{"compound": "ordered Ba0.25Sr0.75Cl2", "space_group": "Pm-3m, cubic", "method": "GGA-PBEsol", "longitudinal speed of sound in a polycrystal [km/s]": 4.098, "transverse speed of sound in a polycrystal [km/s]": 2.062, "elastic Debye temperature [K]": 225.3}
{"compound": "Ta2WMo", "space_group": "F-43m", "method": "PET-OMAD-S (machine-learned potential)", "longitudinal speed of sound in a polycrystal [km/s]": 4.418, "transverse speed of sound in a polycrystal [km/s]": 2.024, "elastic Debye temperature [K]": 267.2}
{"compound": "Ni3Pd", "space_group": "I4/mmm, tetragonal", "method": "GGA-PBEsol", "longitudinal speed of sound in a polycrystal [km/s]": 5.773, "transverse speed of sound in a polycrystal [km/s]": 2.979, "elastic Debye temperature [K]": 439.6}
{"compound": "TaNi2Sn", "space_group": "Fm-3m, cubic", "method": "PET-OMat-S (machine-learned potential)", "longitudinal speed of sound in a polycrystal [km/s]": 4.395, "transverse speed of sound in a polycrystal [km/s]": 1.796, "elastic Debye temperature [K]": 246.4}
{"compound": "ZrFe4Au", "space_group": "F-43m", "method": "MACE-MPA-0 (machine-learned potential)", "longitudinal speed of sound in a polycrystal [km/s]": 5.280, "transverse speed of sound in a polycrystal [km/s]": 2.767, "elastic Debye temperature [K]": 380.5}
{"compound": "ordered Zn0.5Cd0.5S0.25Se0.5Te0.25", "space_group": "P1, triclinic", "method": "r²SCAN", "longitudinal speed of sound in a polycrystal [km/s]": 3.982, "transverse speed of sound in a polycrystal [km/s]": 1.998, "elastic Debye temperature [K]": 224.8}
{"compound": "Hf3Ti3Mo2WCu3", "space_group": "Imm2, orthorhombic", "method": "GGA-PBEsol", "longitudinal speed of sound in a polycrystal [km/s]": 4.790, "transverse speed of sound in a polycrystal [km/s]": 2.410, "elastic Debye temperature [K]": 320.3}
{"compound": "Ba2LuPdO6", "space_group": "Fm-3m, cubic", "method": "MACE-MPA-0 (machine-learned potential)", "longitudinal speed of sound in a polycrystal [km/s]": 5.278, "transverse speed of sound in a polycrystal [km/s]": 2.946, "elastic Debye temperature [K]": 398.9}